First-principles data

formula	space group	system	theory	E_inv (r2SCAN, negative for inverted bands) [eV]
La2CuFeO6	R-3	spins: c	r²SCAN with spin-orbit coupling	0.46
Sr2PtB10	Pbam	-	r²SCAN with spin-orbit coupling	0.22